SrGe2 (P-3m1); r2SCAN; colour CIELAB (L*) 74; colour CIELAB (a*) 0.00; colour CIELAB (b*) 0.00; colour CIELAB (C*) 1
ScCoNiSn (F-43m, No. 216); r2SCAN; wavelength (dip in reflectance) 430 nm; reflectance (dip in reflectance) 40 %
YSbF8 (P21/m, No. 11); HSE06; computed least direct gap 6.17 eV; computed band gap with spin-orbit coupling 6.18 eV; computed least direct gap with spin-orbit coupling 6.18 eV
NbRh3Ga2 (P4/mmm, No. 123); r2SCAN; states at the Fermi level 0.32 per eV per atom
LaMgPd2Al (P4/nmm, No. 129); r2SCAN (remark: metallic, and in good metals electrons carry most of the heat); bulk over shear modulus 4.23; longitudinal sound speed 4.09 km/s; transverse sound speed 1.73 km/s; mean sound speed 1.96 km/s; Debye temperature 212 K; minimum lattice thermal conductivity 0.56 W/(m K)
Sc2FeNiGa4 (Amm2); r2SCAN; bulk modulus 111 GPa
Ca2PdBi2 (C2/m, No. 12); r2SCAN+rVV10; wavelength (dip in reflectance) 570 nm; reflectance (dip in reflectance) 37 %
Pt2AuIn (P4/mmm); r2SCAN; width of hyperbolic range 0.00 eV; mean interband ε2 from 800 to 2500 nm 45
Ca3CuIn3Ge2 (P-62m, No. 189); r2SCAN; wavelength (dip in reflectance) 700 nm; reflectance (dip in reflectance) 52 %
Na3UI2Cl6 (C2/m, No. 12); r2SCAN+U; magnetisation 0.030 T
ScPdAl (Pnma); r2SCAN; mean Bader basin volume (Sc) 11.5 Å³; mean Bader basin volume (Pd) 30.5 Å³; mean Bader basin volume (Al) 10.7 Å³
Cu2MnSnSe2S2 (C2, No. 5); r2SCAN; mean Bader charge (Cu) 0.49 e; mean Bader charge (Mn) 1.16 e; mean Bader charge (Sn) 1.36 e; mean Bader charge (Se) -0.80 e; mean Bader charge (S) -0.95 e
MgMn(OH)2Cl2 (P3m1, No. 156); r2SCAN+U+rVV10; formation energy -1.80 eV per atom
Rh4PdPt8 (C2/m, No. 12); r2SCAN; computed band gap 0.00 eV
CoSi64 (P-43m, No. 215); r2SCAN; mean Bader charge (Co) 0.12 e; mean Bader charge (Si) 0.00 e
Y6SnSe2S3 (C2/m, No. 12); r2SCAN; states at the Fermi level per eV per atom of its element (Y 4d) 0.49; states at the Fermi level per eV per atom of its element (Sn 5s) 0.002; states at the Fermi level per eV per atom of its element (Sn 5p) 0.24; states at the Fermi level per eV per atom of its element (Se 4p) 0.060; states at the Fermi level per eV per atom of its element (S 3p) 0.046
TlMnCrS3 (P21/m, No. 11); r2SCAN; formation energy -0.91 eV per atom
SrCo3Si2 (P6/mmm, No. 191); r2SCAN; reflectance (450 nm) 37 %; reflectance (550 nm) 50 %; reflectance (633 nm) 51 %; reflectance (650 nm) 52 %
MgGa3Sn (Pmmn); r2SCAN; absorption of a small sphere in water (400 to 700 nm) 5.3 μm²/μm³; absorption of a small sphere in water (700 to 1350 nm) 2.0 μm²/μm³
KVOBr4 (C2, No. 5); r2SCAN+rVV10; computed band gap 0.97 eV
Yb4O4Se3 (C2/m); r2SCAN; nearest neighbours (Yb–O) 2.20 Å; nearest neighbours (Se–Se) 2.69 Å
ScTaCo2 (P4/mmm, No. 123); r2SCAN; bulk modulus 149 GPa
Sr2CuAl (Amm2); r2SCAN; shear modulus 13.0 GPa; Young's modulus 34.1 GPa; Poisson ratio 0.31; density 3.56 g/cm³; hydrostatic bulk modulus 29.8 GPa; universal anisotropy index 0.76
SrMgNiZn2 (Imm2, No. 44); r2SCAN; shear modulus 20.4 GPa; Young's modulus 54.0 GPa; Poisson ratio 0.33; density 4.93 g/cm³; hydrostatic bulk modulus 51.1 GPa; universal anisotropy index 0.41